Calculated properties

| Crystal | Space group | Case | Theory | Remark | Result |
|---|---|---|---|---|---|
| pristine bixbyite-type Y2O3(111) | - | O atom (bonded to Mo) of intact adsorbed MoO2Cl2, coverage 0.52 per nm² | PBEsol ΔSCF on r2SCAN+rVV10 geometries | its lab check passed, but had no case like this; partly dissociated, with a bond stretched by over 18%; at best metastable, as a reacted form is lower; less sure, as electrons probably drifted into a level that the hole pulls down | O 1s BE (vs. E_vac of the adsorbate-free surface, one-point calibration to experiment) 536.13 eV; O 1s binding energy shift relative to the substrate peak 2.08 eV |
| outward H migration at the mixed Mo/Si termination of tetragonal MoSi2(110) | - | 1.9 H atoms/nm², from its most stable site up to 2.15 Å deep to that on the surface | BEEF-vdW on rescaled rev-vdW-DF2 geometries | not checked against measurements | energy barrier for the entire pathway, neglecting zero-point vibrational energy 0.20 eV |
| diffusion of the interstitial C along the coincidence interface of tetragonal MoSi2(110) with Si-terminated 3C-SiC(111) | - | matched at 4:9 surface cells, rotated by 0.1°, SiC strained by -2% and -2.3% | r2SCAN | this method missed its lab check; an idealized interface | energy of the defect at the boundary minus that of the same defect in bulk MoSi2 -4.67 eV |
| Al(CH3)2 adsorbed on Al/Ni-terminated NiAl(110) precovered with 3.2 CH2CHCH2 per nm² | - | 0.94 nm² cell | optB88-vdW//rev-vdW-DF2 | the same calculation in rev-vdW-DF2 missed its lab check on clean surfaces | E_form (ref. Al(s), CH4(g), H2(g)) 0.23 eV; change in E_ads with respect to the pristine surface (positive = less strongly bound) 0.16 eV |
| gaseous InH2(OH2) | - | name: aquadihydridoindium | binary-encounter-Bethe (BEB) theory on Hartree-Fock orbitals with an ωB97M-V threshold | this method missed its lab check | peak electron-impact TICS 7.64 Å² |
| tetragonal (P42/nmc) ZrO2 with Mg on 6.25% of the cation sites and W on 6.25% of the cation sites | - | stress-free, one quasi-random Zr28Mg2W2O64 cell | LDA | not checked against measurements; the tetragonal cell is distorted, and is tetragonal only on average | mean high-frequency relative permittivity 5.52 |
| (101) face of α-cristobalite (SiO2) bearing 4.9 single silanols (≡Si–OH) per square nanometre | - | reaction Sn-O-H* + ZnEt2 → Sn-O-ZnEt* + C2H6 (next cycle's ligand exchange; following O-H* + SnCl4 → O-SnCl3* + HCl and then O-SnCl3* + H2O → O-SnCl2(OH)* + HCl and then O-SnCl2(OH)* + H2O → O-SnCl(OH)2* + HCl and then O-SnCl(OH)2* + H2O → O-Sn(OH)3* + HCl; the grafted Sn is bonded to one O and one OH of the surface), 1.63 nm² cell | HSE06-D3(BJ)//r2SCAN+rVV10 | r2SCAN+rVV10 missed its lab check on barriers; the starting surface has a lower form | forward barrier from the adsorbed state 0.80 eV; relative energy of the TS (separated reactants = 0) -0.03 eV; E(TS) − E(adsorbed products) 1.63 eV; overall energy barrier including desorption (largest rise from any state to a subsequent one) 0.80 eV |
| IrSi (iridium monosilicide) | Pnma | freestanding (001) thin film (t = 3.14 nm), 40 atomic layers, both faces Si-terminated and cut 0.89 Å above the next Ir layer, 300 K, current along [010], by projection on atomic spheres | r2SCAN | - | relative surface-state contribution to the ballistic conductance (states with over 75% weight within 5 Å of the surface) 17 % |